First-principles data

With LDA, we obtain for a (001) slab of simple cubic Ge (Pm-3m) (t<sub>film</sub> = 16.3 Å) a γ<sub>surf</sub> of 0.59 J m⁻². In the lab, Ge (Fd-3m) shows a surface energy of 1.06 J/m² ({111} implied). Calculations on a (001) slab of ε-FeSi-type NiSi (t<sub>film</sub> = 8.9 Å) with PBEsol yield a γ<sub>surf</sub> of 1.09 J m⁻².